Crystal; Symmetry; System; experimental value; Method; Remark; Result
surface reaction MoOCl4_ads → MoOCl3_ads + Cl_ads on Mo(110) with 8.0 × 10¹⁴ cm⁻² of preadsorbed Cl; -; 1.12 nm² cell; -; rev-vdW-DF2; "this method missed its lab check on clean surfaces' barriers; the layer rearranges into a higher form than its reference, and a lower one may exist; any barrier to entering the layer is left out; only an estimate, as no saddle converged"; TS energy vs. gas-phase reactant -1.08 eV
gas-phase dissociation Sn(vinyl)2⁺ → Sn(vinyl)⁺ + C2H3; -; -; -; ωB97M-V//ωB97X-D3(BJ); not checked against measurements; dissociation energy at 0 K 1.76 eV
methylated amorphous SiO2 (a model of SiOCH), with 2.8 Si-CH3 and 1.4 OH per nm², carrying the product of O-H* + MoOCl4 → O-MoOCl3* + HCl; -; reaction MoOCl3* + H2 → MoHOCl2* + HCl, 1.45 nm² cell, gas at 10 Pa; -; transition-state theory on r2SCAN+rVV10; "not checked against measurements; one patch of a glass that a learned potential made; the reference surface relaxed to a lower form; the slab may have a lower form"; "common logarithm of k_des in s⁻¹ for the volatile product at 250 °C 12.8; log10 of the fraction of impinging molecules that react at 250 °C -13.9"
gas-phase electron-impact dissociative ionization LaCl3(OH2) + e⁻ → Cl⁺ + LaCl2(OH2) + 2e⁻; -; -; -; ωB97M-V//ωB97X-D3(BJ); not checked against measurements; 0 K thermochemical threshold energy 18.58 eV
O interstitial near the SiO2/Si3N4 interface; -; 0.5 Å into the amorphous Si3N4 from interface 1, bonded to 2 Si at charge +1, bonded to 2 Si at charge -2, Fermi level at the VBM of amorphous Si3N4, against O2 molecules; -; HSE06 hybrid DFT; "one site in one model; its depth differs with its charge; not checked against measurements"; formation energy for a defect charge of -2 2.57 eV
a free-standing (01-12) film of 8 cation layers cut from α (corundum, R-3c) Ga2O3; -; indexed on a 5.0 × 5.0 × 13.4 Å cell, with 1 H2O taken up on each face per 27 Å² cell; -; LDA on r2SCAN+rVV10 geometries; not checked against measurements; "energy relative to the bulk β (C2/m) phase and free H2O at 0 K 113.4 meV per cation; energy of the crystal that it was cut from relative to the bulk β (C2/m) phase -6.1 meV per cation"
gas-phase dissociative electron attachment e⁻ + Ir(CO)(CNMe) → Ir(CO)⁻ + CNMe; -; CNMe: methyl isocyanide; -; B2GP-PLYP-D3(BJ)//ωB97X-D3(BJ); "not checked against measurements; includes a large, rough spin-orbit shift"; 0 K thermochemical threshold energy 0.96 eV
reaction Rh(cod)* → Rh(cyclo[CH2CH2CHCHCH2CHCHCH])* + H* on Rh(111); -; cod: 1,5-cyclooctadiene; -; harmonic transition-state theory on RPBE//rev-vdW-DF2; -; "log10 of the rate constant of the forward reaction in s⁻¹ at 200 °C -0.8; log10 of the rate constant of the forward reaction in s⁻¹ at 300 °C 1.5; log10 of the rate constant of the forward reaction in s⁻¹ at 400 °C 3.2; log10 of the site-normalized backward rate constant in s⁻¹ at unit coverages, 300 °C 2.3"
Si2H6* → 2 SiH3* on O-precovered Ru(0001) (5.9 O/nm²); -; 1.02 nm² cell; -; optB88-vdW//rev-vdW-DF2; the same calculation in rev-vdW-DF2 missed its lab check on clean surfaces' barriers; "Ea,rev (from separately adsorbed products) 0.76 eV; TS energy vs. gas-phase reactant -2.94 eV"
Ge; Fd-3m; (111) cleavage through a layer of interstitial H, 3.58 H per nm² or 1 per 2 primitive cells of the plane, neutral cell, cut between atomic planes 2.46 Å apart, with H on the relaxed surface after cleaving; -; r2SCAN meta-GGA; -; work function Φ (of the face with H) 4.56 eV
c-Si; -; pair made of a substitutional arsenic impurity and a substitutional platinum impurity, charge -1, spin 1, about C3v symmetry, nucleus: Si with 1 Pt at 2.31 Å and 3 Si at 2.33 to 2.36 Å, 2.31 Å from the atom with the most spin, mean of 3 alike; -; PBEsol on HSE06 geometries; "the ground state is unsure; sensitive to the k-mesh; rough, as it's sensitive to the k-mesh; the isotropic part lacks core polarization"; "isotropic ²⁹Si hyperfine parameter A_iso -20.6 MHz; b(²⁹Si) (A∥ = a + 2b) -6.36 MHz"
(103)-oriented Al3Zr surface; I4/mmm; outer planes as cut: Al/Al/Al/Al at depths of 0.0/0.4/0.8/1.2 Å, number 2 by rising energy of 2 such terminations, which differ deeper down, axes: 4.0 × 4.0 × 17.3 Å; Al3Zr (phase not stated): work function 3.31 eV (1400 K, approximate); RPBE//rev-vdW-DF2; not checked against measurements; work function Φ 4.02 eV
F diffusion along the Σ3 (111)[1-10] symmetric tilt grain boundary in bcc W; -; -; -; r2SCAN meta-GGA; this method missed its lab check; "Em(F_i) along [1-10] 0.55 eV; Em(F_i) along [11-2] 0.55 eV"
OH-terminated amorphous Al2O3 (7.2 OH nm⁻²); -; reaction OH* + MeSO3H → O3SMe* + H2O (MeSO3H = methanesulfonic acid), 1.11 nm² cell; -; r2SCAN+rVV10; "not checked against measurements; one patch of a glass that a learned potential made; the slab has a lower form"; "adsorbed-product state energy with respect to the isolated reactants -1.77 eV; reaction energy from the separated reactants to the separated products -0.35 eV; ΔE_des (gaseous product) 1.42 eV"
an isolated pair of neutral Ge and Sr atoms; -; lowest electronic state found; -; scalar-relativistic r2SCAN; -; "highest occupied orbital eigenvalue εH at 1.3 Å -3.69 eV; highest occupied orbital eigenvalue εH at 1.4 Å -3.62 eV; highest occupied orbital eigenvalue εH at 1.5 Å -3.53 eV; highest occupied orbital eigenvalue εH at 1.6 Å -3.42 eV; highest occupied orbital eigenvalue εH at 1.8 Å -3.19 eV; highest occupied orbital eigenvalue εH at 2 Å -2.98 eV"
WO3; P21/c; hydrogen interstitial; -; HSE06 hybrid DFT; -; "minimum H–O interatomic distance in charge state +1 0.97 Å; minimum H–O interatomic distance in charge state 0 0.98 Å"